First-principles data

compound & space group & theory & volume [Å³/atom] \\
\hline
LiIn3W5O20 & Pc & DFT-r2SCAN & 12.1 \\